Computed values

| Crystal | Space group | Method | Remark | Energy of mixing ΔE_mix (reference states: Ca₃Ag₃PSb₂ and Ca₃Au₃PSb₂, both in space group P6̄2m) [meV per atom] |
|---|---|---|---|---|
| Ca₃AgAu₂PSb₂ | Amm2 | BEEF-vdW | doubtful: the cell and its end members may not have kept one structure | -1.130 |